compound & symmetry & case & theory & result \\
\hline
CSe2 & Pa-3, cubic & 1.5 GPa & r²SCAN+rVV10 & hole conductivity effective mass (directional harmonic mean) 0.899 mₑ \\
AuPd2Ta & I4/mmm, tetragonal & - & PET-OMat-S (machine-learned potential) & single-crystal elastic constant C44 84.37 GPa; ν_VRH 0.347; polycrystalline longitudinal sound velocity 4.357 km s⁻¹; polycrystalline shear wave velocity 2.111 km s⁻¹; Debye temperature from elastic wave velocities 279.4 K \\